We ran DFT-r2SCAN on B2 K1 O6 Ta1 [#31] and found that its mass density is 4.16 g cm⁻³.
We ran DFT-r2SCAN on Al2 Fe15 Zr2 [#166] and found that its μ_Zr is -0.65 Bohr magnetons and its μ_Al is -0.11 Bohr magnetons.
We ran DFT-r2SCAN on Au2 Cu1 Pt1 [#123] and found that its absorption cross section per particle volume (C$_{abs}$/V) for a small sphere immersed in water, 400 to 700 nm is 19 μm²/μm³ and its absorption cross section per particle volume (C$_{abs}$/V) for a small sphere immersed in water, 700 to 1350 nm is 5.1 μm²/μm³.
We ran r²SCAN+rVV10 on ordered Cs$_{0.6}$Li$_{0.4}$Br [#44] and found that its electron effective mass along [100] is 0.34 m_0, its electron effective mass along c is 0.35 m_0 and its m$_{e}$*[010] is 0.35 m_0.
We ran DFT-r2SCAN on Ag1 Ge2 Sr2 [#12] and found that its absorption cross section per particle volume (C$_{abs}$/V) for a small sphere immersed in water, 400 to 700 nm is 14 μm²/μm³ and its absorption cross section per particle volume (C$_{abs}$/V) for a small sphere immersed in water, 700 to 1350 nm is 6.0 μm²/μm³.
We ran DFT-r2SCAN on Ac1 Pd2 Sr1 [#38] and found that its ħω_p is 4.06 eV, its √⟨v_F²⟩ is 5.81 ×10⁵ m/s, its interconnect figure of merit ρλ is 18.0 ×10⁻¹⁶ Ω m², its plasma frequency along the direction where it is lowest is 3.70 eV, its ħω_p (max) is 4.52 eV and its product of bulk resistivity and mean free path (ρ$_{0λ}$) along the optimal axis is 15.0 ×10⁻¹⁶ Ω m².
When Cd1 H6 Ir1 Tl1 [#149] is calculated with r²SCAN shifted to the HSE06 gap, the RI (long-wavelength limit) is 2.33, the ion-clamped dielectric constant is 5.41, the optical constant n at 589 nm is 2.45, the long-wavelength birefringence is 0.034, the birefringence (λ = 589 nm) is 0.043 and the direct-transition absorption onset at α = 1 × 10⁴ cm⁻¹ is 3.64 eV.
When Al1 O1 Zr6 [#148] is calculated with DFT-r2SCAN, the ρλ figure of merit along the worst transport axis is 23.8 ×10⁻¹⁶ Ω m².
We ran DFT-r2SCAN on ScNbP [Pnma] and found that its bulk modulus B$_{0}$ is 148 GPa.
We ran DFT-r2SCAN on Ni1 Sb3 Ti5 [#193] and found that its unsigned on-site spin magnetic moment (Ni, w/ SOC) is 0.19 Bohr magnetons.
We ran r²SCAN+U+rVV10 on Cr1 Mn5 O12 [#12] and found that its ∂E$_{g}$/∂p is -9.3 meV/GPa, its calculated band gap volume deformation potential is 0.42 eV, its logarithmic derivative of the magnetic moment with respect to volume is 0.09 and its bulk modulus B is 45.4 GPa.
When Al1 Ga2 V3 [#65] is calculated with r²SCAN+SOC, the magnetocrystalline anisotropy constant is 0.51 MJ/m³ and the anisotropy energy E$_{ani}$ is 0.092 meV per magnetic atom.
When PbAlO(BO3) [Pbcn] is calculated with r²SCAN+SOC, the spin splitting ΔE$_{VB}$ is 0.00 meV, the linear spin-splitting coefficient for holes is 0.00 eV Å, the magnitude of the conduction-band spin splitting is 0.00 meV and the spin-splitting strength α in the conduction band is 0.00 eV Å.
When In1 Mg1 Sc6 [#123] is calculated with DFT-r2SCAN, the Sc 3d PDOS per atom integrated over occupied states is 1.9, the mean energy of the filled scandium 3d states measured from the Fermi level is -0.89 eV, the In 5s PDOS per atom integrated over occupied states is 1.3, the mean energy of the filled indium 5s states measured from the Fermi level is -5.80 eV, the In 5p PDOS per atom integrated over occupied states is 3.0 and the mean energy of the filled indium 5p states measured from the Fermi level is -1.86 eV.
When Al2 Ca2 Zn1 [#12] is calculated with DFT-r2SCAN, the partial DOS of Ca 3d states at E$_{F}$ per eV and Ca atom is 0.52, the partial DOS of Zn 3d states at E$_{F}$ per eV and Zn atom is 0.012 and the partial DOS of Al 3p states at E$_{F}$ per eV and Al atom is 0.80.
When K3 S3 Sc1 [#12] is calculated with r²SCAN+rVV10, the heat of formation is -1.7 eV per atom.
We ran r²SCAN+rVV10 on C$_{15}$H$_{18}$N$_{2}$O$_{2}$ [#2] and found that its hull distance is 120 meV/atom, its cohesive energy of the solid is 4.88 eV per atom and its mass density is 1.32 g cm⁻³.
We ran DFT-HSE06 on Mn1 Rh2 Se4 [#227] and found that its calculated direct gap E$_{g}$^dir is 1.53 eV.
We ran r²SCAN+U on Sr2CuPdO5 [Cmc21] and found that its heat of formation is -1.8 eV per atom.
When B2 Nb2 W3 [#12] is calculated with DFT-r2SCAN, the N(E$_{F}$) is 0.34 per eV per atom.
When Ba2Ag3AuGa4 [P-4m2] is calculated with DFT-r2SCAN, the mean Ba Bader volume is 26.5 Å³, the mean Ag Bader volume is 24.3 Å³, the mean Au Bader volume is 26.9 Å³ and the mean Ga Bader volume is 20.3 Å³.
When AuInZrTe3 [P21/m] is calculated with r²SCAN shifted to the HSE06 gap+SOC, the refractive index at 589 nm at 3° to the c axis is 3.95, the index of refraction along b at a wavelength of 589 nm is 3.84 and the n (λ = 589 nm, E nearly ⊥ bc) is 4.30.
We ran DFT-r2SCAN on Ca2 H6 Os1 [#225] and found that its energy separation ΔE to the next valence band is 0.00 eV.
When KNbCl6 [C2/c] is calculated with r²SCAN+rVV10 shifted to the HSE06 gap, the RI (long-wavelength limit) is 2.05, the ion-clamped dielectric constant is 4.22, the optical constant n at 589 nm is 2.19, the long-wavelength birefringence is 0.025, the birefringence (λ = 589 nm) is 0.043 and the Abbe coefficient is 9.1.